DFT results

Within HISS, an O vacancy with added NH near the interface of amorphous HfO2 on amorphous InGa3Zn2O8 (0.7 Å into the amorphous InGa3Zn2O8 from interface 1) (remark: one site in one model; a metastable level in HSE06; the passivant doesn't stay bonded at the defect; includes a wider rearrangement of the stack; the same calculation in HSE06 missed its lab check) is found to have a +4/+3 trap level above the valence band edge of amorphous InGa<sub>3</sub>Zn<sub>2</sub>O<sub>8</sub> of 2.74 eV and a +2/+1 trap level above the valence band edge of amorphous InGa<sub>3</sub>Zn<sub>2</sub>O<sub>8</sub> of 2.48 eV.
an O vacancy with added H near the interface of amorphous Al2O3 on amorphous InGa3Zn2O8 (1.1 Å into the amorphous InGa3Zn2O8 from interface 1) was studied in TASK (remark: one site in one model; one charge is only metastable; the glass itself may hold the carrier; the passivant doesn't stay bonded at the defect; includes a wider rearrangement of the stack; an unsure charge correction; the same calculation in HSE06 missed its lab check), where its +3/+2 trap level above the valence band edge of amorphous InGa<sub>3</sub>Zn<sub>2</sub>O<sub>8</sub> equals 3.57 eV.